DFT results

formula & symmetry & method & remark & energy of mixing from LiSn2Cl5 and LiPb2Cl5 in the P1 structure [meV/atom] \\
\hline
Li2SnPb3Cl10 & P1 & PBEsol & doubtful: the cell and its end members may not have kept one structure & 0.634 \\
LiSnPbCl$_{5}$ & P1 & MACE-MPA-0 (machine-learned potential) & doubtful: the cell and its end members may not have kept one structure & -1.236 \\